GFN1-xTB (tight binding) predicts that SiSn in Imm2, no. 44 (under biaxial strain of -1.2% in the (001) plane) has an energy relative to the unstrained cell of 2.006 meV/atom and a mean in-plane stress, positive in tension of -0.991 GPa.